First-principles data

vanadium(IV) carbide in No. 225, on the lattice of TiC
functional: PBE
remark: without LO-TO splitting
highest zone-center phonon: 402 cm-1

Be3CoO4 in I-42m
functional: r2SCAN+rVV10
remark: without LO-TO splitting
highest zone-center phonon: 783 cm-1